Computed values

Task: estimate the BLYP result for Zr4Pd5In [P4/mmm].
Answer: density of states within about 0.2 eV of the Fermi level 1.042 states/eV per atom

Task: estimate the HSE12 result for CdPdPtGe2 [I-4m2].
Answer: density of states within about 0.2 eV of the Fermi level 0.268 states/eV per atom

Q: What does DFT (LDA) give for MoReTe4 [P-6m2] (P = 2 GPa)?
A: The density of states within about 0.2 eV of the Fermi level is 0.561 states/eV per atom.

Q: What does r²SCAN+rVV10 give for Sr [Im-3m]?
A: The density of states within about 0.2 eV of the Fermi level is 1.492 states/eV per atom, the mean Fermi velocity is 2.847 10⁵ m/s, the shear modulus (Hill average) is 4.48 GPa, the Young's modulus (Hill average) is 11.84 GPa, the elastic constant C11 is 12.26 GPa and the elastic constant C12 is 10.37 GPa.
When Sr (α (A1), Fm-3m) is measured, the shear modulus is 6.03 GPa (298 K) and the Young's modulus is 15.7 GPa (298 K).